First-principles data

With r2SCAN, we obtain for rhombohedral magnesium hexafluorogermanate (MgGeF₆) (R3̄, No. 148) an unsigned quadrupole coupling constant (QCC) of Ge of 1.44 MHz, a highest nuclear quadrupole resonance frequency of germanium of 0.241 MHz, a Vzz at the F nucleus of 15.2 ×10²¹ V/m² and a F-site field-gradient asymmetry parameter of 0.11.

Calculations on tetragonal Mn₂FeGeN (P4/mmm, No. 123) with r2SCAN yield an unsigned quadrupole coupling constant (QCC) of N of 0.280 MHz and a highest nuclear quadrupole resonance frequency of nitrogen of 0.247 MHz.

Calculations on monoclinic Sr₂CoMoO₆ (C2/m, No. 12) with r2SCAN+U yield an unsigned quadrupole coupling constant (QCC) of Co of 106 MHz, a highest nuclear quadrupole resonance frequency of cobalt of 22.6 MHz, a Vzz at the Mo nucleus of 0.94 ×10²¹ V/m², a Mo-site field-gradient asymmetry parameter of 0.32, an unsigned quadrupole coupling constant (QCC) of Mo of 0.501 MHz and a highest nuclear quadrupole resonance frequency of molybdenum of 0.148 MHz.

Calculations on trigonal BaScOsO₆ (P312, No. 149) with r2SCAN yield an unsigned quadrupole coupling constant (QCC) of Sc of 5.83 MHz, a highest nuclear quadrupole resonance frequency of scandium of 1.25 MHz, a Vzz at the O nucleus of -5.08 ×10²¹ V/m², an O-site field-gradient asymmetry parameter of 0.86, an unsigned quadrupole coupling constant (QCC) of O of 3.14 MHz and a highest nuclear quadrupole resonance frequency of oxygen of 0.851 MHz.

With r2SCAN+rVV10, we obtain for trigonal CsLiTcBr₆ (P312, No. 149) an unsigned quadrupole coupling constant (QCC) of Li of 0.0097 MHz, a highest nuclear quadrupole resonance frequency of lithium of 0.0048 MHz, a Vzz at the Tc nucleus of -0.018 ×10²¹ V/m², a Tc-site field-gradient asymmetry parameter of 0.75, an unsigned quadrupole coupling constant (QCC) of Tc of 0.057 MHz and a highest nuclear quadrupole resonance frequency of technetium of 0.009 MHz.

Calculations on rhombohedral MgIn₁₂Ga₆ (R3̄, No. 148) with r2SCAN yield an unsigned quadrupole coupling constant (QCC) of Ga of 8.01 MHz and a highest nuclear quadrupole resonance frequency of gallium of 4.23 MHz.

With r2SCAN, we obtain for orthorhombic Sc₄Hf₂Zr (Immm, No. 71) an unsigned quadrupole coupling constant (QCC) of Zr of 25.1 MHz and a highest nuclear quadrupole resonance frequency of zirconium of 6.72 MHz.

With r2SCAN, we obtain for orthorhombic Ba₄GaO (Pmn2₁, No. 31) an unsigned quadrupole coupling constant (QCC) of O of 1.26 MHz and a highest nuclear quadrupole resonance frequency of oxygen of 0.347 MHz.

With r2SCAN+rVV10, we obtain for monoclinic BaCa₂SnBr₈ (P2/m, No. 10) an unsigned quadrupole coupling constant (QCC) of Ca of 0.926 MHz, a highest nuclear quadrupole resonance frequency of calcium of 0.195 MHz, a Vzz at the Sn nucleus of 3.07 ×10²¹ V/m² and a Sn-site field-gradient asymmetry parameter of 0.28.

Calculations on Na2CoGaO4 (R-3m) with r2SCAN+U yield an unsigned quadrupole coupling constant (QCC) of Co of 13.9 MHz, a highest nuclear quadrupole resonance frequency of cobalt of 2.97 MHz, a Vzz at the Ga nucleus of 1.74 ×10²¹ V/m², a Ga-site field-gradient asymmetry parameter of 0.00, an unsigned quadrupole coupling constant (QCC) of Ga of 7.19 MHz and a highest nuclear quadrupole resonance frequency of gallium of 3.60 MHz.

With r2SCAN+U, we obtain for Cs2Sr2NpO6 (C2/m) an unsigned quadrupole coupling constant (QCC) of Sr of 66.8 MHz and a highest nuclear quadrupole resonance frequency of strontium of 11.1 MHz.

With r2SCAN, we obtain for tetragonal CaBe₂N₂ (I4/mcm, No. 140) an unsigned quadrupole coupling constant (QCC) of Be of 1.56 MHz, a highest nuclear quadrupole resonance frequency of beryllium of 0.781 MHz, a Vzz at the N nucleus of 2.73 ×10²¹ V/m², a N-site field-gradient asymmetry parameter of 0.11, an unsigned quadrupole coupling constant (QCC) of N of 1.35 MHz and a highest nuclear quadrupole resonance frequency of nitrogen of 1.05 MHz.

With r2SCAN, we obtain for PdAsS (Pmn21) an unsigned quadrupole coupling constant (QCC) of S of 14.1 MHz and a highest nuclear quadrupole resonance frequency of sulfur of 7.89 MHz.

With r2SCAN+rVV10, we obtain for monoclinic K₂CaPbCl₆ (P2₁/c, No. 14) an unsigned quadrupole coupling constant (QCC) of Ca of 0.344 MHz, a highest nuclear quadrupole resonance frequency of calcium of 0.072 MHz, a Vzz at the Pb nucleus of -2.69 ×10²¹ V/m² and a Pb-site field-gradient asymmetry parameter of 0.51.

Calculations on CsK2AuO2 (Pnma) with r2SCAN yield an unsigned quadrupole coupling constant (QCC) of K of 5.09 MHz and a highest nuclear quadrupole resonance frequency of potassium of 2.62 MHz.

With r2SCAN+rVV10, we obtain for rhombohedral Y₃Ag₃ZrTe₈ (R3̄m, No. 166) an unsigned quadrupole coupling constant (QCC) of Zr of 6.87 MHz and a highest nuclear quadrupole resonance frequency of zirconium of 2.06 MHz.